* magnesium diffusion in the Rh lattice: PBEsol (remark: the same calculation in r2SCAN missed its lab check) total activation energy for diffusion 3.92 eV
* silicon diffusion in the Ru lattice: r2SCAN (remark: this method missed its lab check) total activation energy for diffusion 4.32 eV
* Al diffusion along the coincidence interface between Rh (111) and the O-terminated (0001) face of α-quartz SiO2, 13:4 coincidence cell, rotation angle 13.9°, SiO2 strained by -1.5% and -1.5%: RPBE (remark: the same calculation in r2SCAN missed its lab check; an idealized interface; metastable, as the host can rebuild around the defect) E_a along [-101], with any defect formation energy included 2.57 eV, E_a along [1-21], with any defect formation energy included 2.57 eV, change in diffusion activation energy from bulk to boundary (direction of lowest activation energy) -0.64 eV, activation energy in the easiest direction minus the bulk value, plus the segregation energy -3.20 eV
* Zn hopping along the Rh/TiN coincidence interface (Rh(111) ∥ TiN(111), Ti-terminated), 16:13 coincidence cell, rotation angle 13.9°, TiN strained by -0.4% and -0.4%: r2SCAN (remark: this method missed its lab check; an idealized interface; metastable, as the host can rebuild around the defect) E_a along [-101], with any defect formation energy included 3.18 eV, E_a along [1-21], with any defect formation energy included 3.18 eV, change in diffusion activation energy from bulk to boundary (direction of lowest activation energy) -0.30 eV, activation energy in the easiest direction minus the bulk value, plus the segregation energy -0.44 eV
* H diffusion along the Σ7 (321)[-111] symmetric tilt grain boundary in bcc Mo: PBEsol (remark: the same calculation in r2SCAN missed its lab check) E_a along [-111], with any defect formation energy included 0.19 eV, E_a along [1-45], with any defect formation energy included 1.01 eV, change in diffusion activation energy from bulk to boundary (direction of lowest activation energy) 0.02 eV, activation energy in the easiest direction minus the bulk value, plus the segregation energy -0.79 eV
* Pd interfacial diffusion along the coincidence boundary between Cu(111) and 3C-SiC(111) terminated by Si, 13:9 coincidence cell, rotation angle 13.9°, SiC strained by -1.4% and -1.4%: RPBE (remark: the same calculation in r2SCAN missed its lab check; an idealized interface) E_a along [-101], with any defect formation energy included 1.64 eV, E_a along [1-21], with any defect formation energy included 1.64 eV, change in diffusion activation energy from bulk to boundary (direction of lowest activation energy) -0.19 eV, activation energy in the easiest direction minus the bulk value, plus the segregation energy -0.45 eV
* Re diffusion along the Σ3 (112)[1-10] symmetric tilt grain boundary in bcc W: r2SCAN (remark: this method missed its lab check) E_a along [1-10], with any defect formation energy included 4.92 eV, E_a along [11-1], with any defect formation energy included 4.73 eV, change in diffusion activation energy from bulk to boundary (direction of lowest activation energy) -0.58 eV, activation energy in the easiest direction minus the bulk value, plus the segregation energy -0.83 eV
* N migration along the fcc Cu Σ11 (113)[1-10] symmetric tilt GB: RPBE (remark: the same calculation in r2SCAN missed its lab check) E_a along [1-10], with any defect formation energy included 0.83 eV, E_a along [33-2], with any defect formation energy included 1.01 eV, change in diffusion activation energy from bulk to boundary (direction of lowest activation energy) -0.03 eV, activation energy in the easiest direction minus the bulk value, plus the segregation energy -0.47 eV
* P diffusion along the coincidence interface of Ir(111) with Si-terminated 3C-SiC(111), matched at 4:3 surface cells, rotated by 30°, SiC strained by 1.9% and 1.9%: PBEsol (remark: the same calculation in r2SCAN missed its lab check; an idealized interface) E_a along [-101], with any defect formation energy included 3.06 eV, E_a along [1-21], with any defect formation energy included 3.06 eV, change in diffusion activation energy from bulk to boundary (direction of lowest activation energy) 0.48 eV, activation energy in the easiest direction minus the bulk value, plus the segregation energy -0.67 eV
* H diffusion along the coincidence interface of Cu(111) with Ru(0001), matched at 13:12 surface cells, rotated by 16.1°, Ru strained by -2.7% and -2.7%: r2SCAN (remark: this method missed its lab check; an idealized interface) E_a along [-101], with any defect formation energy included 0.36 eV, E_a along [1-21], with any defect formation energy included 0.36 eV, change in diffusion activation energy from bulk to boundary (direction of lowest activation energy) 0.00 eV, activation energy in the easiest direction minus the bulk value, plus the segregation energy -0.34 eV
* H diffusion in bulk hcp Ti: RPBE (remark: the same calculation in r2SCAN missed its lab check) total activation energy for diffusion 0.47 eV
* Ni diffusion along the coincidence interface between Rh (111) and the Al-terminated (0001) face of α-Al2O3, 3:1 coincidence cell, rotation angle 30°, Al2O3 strained by -2.2% and -2.2%: RPBE (remark: the same calculation in r2SCAN missed its lab check; an idealized interface; the cell's two interfaces act on each other across the thin layer) E_a along [-101], with any defect formation energy included 2.29 eV, E_a along [1-21], with any defect formation energy included 2.29 eV, change in diffusion activation energy from bulk to boundary (direction of lowest activation energy) -0.91 eV, activation energy in the easiest direction minus the bulk value, plus the segregation energy -1.06 eV
* H diffusion along the coherent interface of Rh(111) with Ru(0001), 1:1 coincidence cell, rotation angle 0°, Ru strained by -0.6% and -0.6%: PBEsol (remark: the same calculation in r2SCAN missed its lab check; an idealized interface) E_a along [-101], with any defect formation energy included 0.46 eV, E_a along [1-21], with any defect formation energy included 0.46 eV, change in diffusion activation energy from bulk to boundary (direction of lowest activation energy) -0.03 eV, activation energy in the easiest direction minus the bulk value, plus the segregation energy -0.06 eV
* volume diffusion of Zn in fcc Ir: PBEsol (remark: the same calculation in r2SCAN missed its lab check) total activation energy for diffusion 4.43 eV
* Cu diffusion along the coincidence interface of Ru(0001) with N-terminated wurtzite AlN(000-1), 4:3 coincidence cell, rotation angle 30°, AlN strained by 0.5% and 0.5%: PBEsol (remark: the same calculation in r2SCAN missed its lab check; an idealized interface) E_a along [2-1-10], with any defect formation energy included 3.29 eV, E_a along [01-10], with any defect formation energy included 3.29 eV, change in diffusion activation energy from bulk to boundary (direction of lowest activation energy) -1.73 eV, activation energy in the easiest direction minus the bulk value, plus the segregation energy -2.41 eV
* H diffusion along the coincidence interface of Ir(111) with Ti-terminated TiN(111), matched at 16:13 surface cells, rotated by 13.9°, TiN strained by 0.8% and 0.8%: r2SCAN (remark: this method missed its lab check; an idealized interface) E_a along [-101], with any defect formation energy included 0.46 eV, E_a along [1-21], with any defect formation energy included 0.46 eV, change in diffusion activation energy from bulk to boundary (direction of lowest activation energy) 0.16 eV, activation energy in the easiest direction minus the bulk value, plus the segregation energy -0.65 eV
* H migration along the fcc Ag Σ11 (113)[1-10] symmetric tilt GB: PBEsol (remark: the same calculation in r2SCAN missed its lab check) E_a along [1-10], with any defect formation energy included 0.20 eV, E_a along [33-2], with any defect formation energy included 0.25 eV, change in diffusion activation energy from bulk to boundary (direction of lowest activation energy) -0.05 eV, activation energy in the easiest direction minus the bulk value, plus the segregation energy -0.14 eV
* P diffusion along the Rh(111)/β-Si3N4(0001) coincidence interface, 25:3 coincidence cell, rotation angle 30°, Si3N4 strained by 2% and 2%: RPBE (remark: the same calculation in r2SCAN missed its lab check; an idealized interface) E_a along [-101], with any defect formation energy included 1.80 eV, E_a along [1-21], with any defect formation energy included 1.80 eV, change in diffusion activation energy from bulk to boundary (direction of lowest activation energy) -0.10 eV, activation energy in the easiest direction minus the bulk value, plus the segregation energy -1.85 eV
* Bi diffusion along the coincidence interface of Cu(111) with bcc Ta(110), matched at 14:10 surface cells, rotated by 10.2°, Ta strained by 3.1% and -2.7%: PBEsol (remark: the same calculation in r2SCAN missed its lab check; an idealized interface) E_a along [-101], with any defect formation energy included 1.58 eV, E_a along [1-21], with any defect formation energy included 1.58 eV, change in diffusion activation energy from bulk to boundary (direction of lowest activation energy) 0.02 eV, activation energy in the easiest direction minus the bulk value, plus the segregation energy -0.57 eV
* B diffusion along the coincidence interface of Mo(001) with TiN(001), 8:9 coincidence cell, rotation angle 45°, TiN strained by -0.7% and -0.7%: RPBE (remark: the same calculation in r2SCAN missed its lab check; an idealized interface) E_a along [010], with any defect formation energy included 1.51 eV, E_a along [-100], with any defect formation energy included 1.51 eV, change in diffusion activation energy from bulk to boundary (direction of lowest activation energy) 0.31 eV, activation energy in the easiest direction minus the bulk value, plus the segregation energy -2.32 eV
* Si self-diffusion along the Σ9 (114)[1-10] symmetric tilt grain boundary in diamond-cubic Si, charge state 0: r2SCAN (remark: not checked against measurements) E_a along [1-10], with any defect formation energy included 2.77 eV, E_a along [22-1], with any defect formation energy included 3.40 eV
* Ti transport along the coincidence interface of Rh(111) with TaN(0001) of WC type, Ta-terminated, 16:13 coincidence cell, rotation angle 13.9°, TaN strained by 1.5% and 1.5%: RPBE (remark: the same calculation in r2SCAN missed its lab check; an idealized interface) E_a along [-101], with any defect formation energy included 2.84 eV, E_a along [1-21], with any defect formation energy included 2.84 eV, change in diffusion activation energy from bulk to boundary (direction of lowest activation energy) -0.62 eV, activation energy in the easiest direction minus the bulk value, plus the segregation energy -0.48 eV
* diffusion of Ti along the Σ9 (221)[1-10] symmetric tilt grain boundary of fcc Al: r2SCAN (remark: this method missed its lab check) E_a along [1-10], with any defect formation energy included 1.55 eV, E_a along [11-4], with any defect formation energy included 1.62 eV, change in diffusion activation energy from bulk to boundary (direction of lowest activation energy) -0.77 eV, activation energy in the easiest direction minus the bulk value, plus the segregation energy -0.77 eV